formula; symmetry; case; functional; E_surf [J m⁻²]
Hf₂NiCu₃Al₂(112̄0) surface; P3m1; 8.3 Å film; DFT-PBEsol; 2.16